Simulation summary

* Li6Hf2O7 in C2/c, -1.2% uniaxial strain along [100]: GGA-PBE distance from hafnium to the furthest atom in its first coordination sphere 2.160 Å, mean lateral strain ε_lat 0.284 %
* Ta2WS6 in #8, -2% biaxial strain in the (001) plane: PBE+D3(BJ) unit-cell parameter a 5.527 Å, length of lattice vector b 9.574 Å, c-axis length 6.236 Å, calculated density 7.776 g cm⁻³, mean nearest-neighbour (NN) spacing 2.416 Å, shortest center-to-vertex distance in the S coordination polyhedron 2.408 Å
* ScIn4AlN6 in #8, -2% uniaxial strain along [100]: PET-MAD-S 1.6 (machine-learned potential) cell volume per atom 14.3 Å³/atom
* Ce3Ga in #221, at 0.5 GPa: DFT-LDA minimum optical phonon frequency ω_min at the Γ point (imaginary modes negative) 39.51 cm^-1
* MnFeTe2 in #164, -1% biaxial strain in the (0001) plane: r2SCAN+rVV10 net spin moment 1.26 μB/atom
* Li2BiNbO6 in #148, at 2 GPa: HSE06@PBE calculated smallest direct gap 3.092 eV
* KHF2 in #140, +2.4% biaxial strain in the (110) plane, other dimensions held: DFT-LDA minimum optical phonon frequency ω_min at the Γ point (imaginary modes negative) 107.0 cm^-1, mean electronic dielectric constant ε∞ 1.990, directionally averaged long-wavelength refractive index 1.411; vs measured: unstrained KHF2 (I4/mcm): refractive index = 1.352 (at 589 nm, middle principal value)
* Sn2Cd2Se3Te in #123: PET-OMAD-S (machine-learned potential) formation enthalpy -0.39 eV atom⁻¹
* GeSb2Te4 in #119: r²SCAN formation enthalpy 0.01 eV atom⁻¹; vs measured: GeSb2Te4 (layered tetradymite-like, R-3m): formation enthalpy = -79.14 kJ/mol (298 K, silver-saturated, extrapolated from 455-505 K, EMF of galvanic cells)
* HfZrSe4 in P-3m1: PBE+D3(BJ) unit-cell parameter a 3.728 Å, c-axis length 12.11 Å, calculated density 6.670 g cm⁻³, mean nearest-neighbour (NN) spacing 2.676 Å, shortest center-to-vertex distance in the Zr coordination polyhedron 2.683 Å, distance from zirconium to the furthest atom in its first coordination sphere 2.683 Å
* YScN2 in #123: SevenNet-0 (machine-learned potential) minimum optical phonon frequency ω_min at the Γ point (imaginary modes negative) 174.3 cm^-1
* TaC in R3m: MS2 (remark: doubtful: it includes the strain energy of another functional's geometry) formation enthalpy 0.37 eV atom⁻¹; vs measured: TaC (phase not stated): formation enthalpy = -144.1 kJ/mol, or -0.7467 eV/atom (single crystal, 298.15 K, extrapolated to x = 1 from TaC_x data, oxygen bomb calorimetry)
* K2CuAs in Cmcm: PBEsol0 calculated energy band gap 2.33 eV
* TiTaNb2N4 in P3m1: PET-MAD-S 1.6 (machine-learned potential) GH 190.6 GPa, polycrystalline Young's modulus (Hill) 455.4 GPa, second-order elastic constant C11 513.6 GPa, second-order elastic constant C12 159.1 GPa, second-order elastic constant C13 75.15 GPa, second-order elastic constant C33 590.4 GPa
* Na5MnO4 in Pmn21, spins ferromagnetic: PW91 calculated energy band gap 0.71 eV
* anatase-type SnO2, +1.2% biaxial strain in the (001) plane: revPBE+D3(BJ) effective mass of electrons 0.23 m0; vs measured: unstrained SnO2 (P42/mnm): electron mass = 0.3 m_e (density-of-states)